DFT results

formula & space group & case & functional & remark & result \\
\hline
Sn3SiO8 & R-3 & - & DFT (PBE) & - & computed lowest direct bandgap 1.059 eV \\
Ga4Al2N5P & P3m1 & - & MACE-MPA-0 (machine-learned potential) & without LO-TO splitting & highest-frequency Γ mode without LO–TO splitting 682 1/cm \\
V3Sn & P63/mmc & constrained to the Mn3Sn lattice & DFT (PBE) & - & mean nearest-neighbor separation 2.563 angstrom; average distance from the V site to its 12 nearest neighbors 2.685 angstrom \\
yttrium niobate & P-4m2 & - & DFT (PBE) & - & hole effective mass (harmonic mean over directions) 1.464 m0 \\